Computed values

With PET-OMAD-S (machine-learned potential), we obtain for Zn4MgO5 in R3m, #160 a V/N of 12 Å3/atom.
With LDA, we obtain for NaCl-type tin selenide a formation energy per atom of -0.4 eV atom⁻¹. In the lab, SnSe (Pnma) shows a formation enthalpy of -21.7 kcal/mol (298 K, hot-zone calorimetry).